crystal, space group, system, functional, remark, magnetic moment [μB per atom], measured
Al3Co3Si4, "Im-3m, no. 229", -, GGA-PBE, -, 0.00, -
perovskite-type CMn4, -, under biaxial strain of -2% in the (111) plane, GGA-PBE, doubtful, 0.02, -
F5NiOV, "P32, no. 145", -, r²SCAN, -, 0.08, -
O8TiV2W, "Pm, no. 6", fixed Hf2WTiO8 cell, LDA+U, -, 0.30, -
Cr2GeSiTe6, "R3, no. 146", -, LDA, -, 0.60, -
CoNi3, I4/mmm, "+3% uniaxial strain along [001], other dimensions held", LDA, -, 0.86, "unstrained Co0.25Ni0.75 (alloy, fcc, Fm-3m): saturation moment per atom 0.876 μB (298 K)"
AuF6V, "P42/mcm, no. 132", -, r²SCAN, -, 0.00, -
Co2F9K3Mg, "P4/mmm, no. 123", -, PBE+U, -, 0.00, -
MoO8V3, "C2/m, no. 12", under biaxial strain of +1.5% in the (001) plane, HSE06, -, 0.42, -
As2Br2MnV, "Pm, no. 6", pressurized to 1.5 GPa, LDA, -, 0.55, -
B4CoFe2Ni, "Pm, no. 6", sheared by +5.4% between the [001] and [010] axes, revTPSS, -, 0.17, -
CoAl2, P-3m1, at 4 GPa, r²SCAN+rVV10, -, 0.26, -